Computed values

Task: estimate the r2SCAN+rVV10 result for amorphous Hf87Lu13 oxide (remark: a learned potential made the glass).
Answer: harmonic heat capacity at 100 K 0.116 kJ/(kg K), harmonic heat capacity at 150 K 0.170 kJ/(kg K), harmonic heat capacity at 200 K 0.212 kJ/(kg K), harmonic heat capacity at 250 K 0.244 kJ/(kg K), harmonic heat capacity at 300 K 0.268 kJ/(kg K) and harmonic heat capacity at 400 K 0.297 kJ/(kg K)

Task: estimate the r2SCAN+rVV10 result for amorphous Ge32S68 (remark: a learned potential made the glass).
Answer: harmonic heat capacity at 100 K 0.275 kJ/(kg K), harmonic heat capacity at 150 K 0.365 kJ/(kg K), harmonic heat capacity at 200 K 0.425 kJ/(kg K), harmonic heat capacity at 250 K 0.462 kJ/(kg K), harmonic heat capacity at 300 K 0.486 kJ/(kg K) and harmonic heat capacity at 400 K 0.513 kJ/(kg K)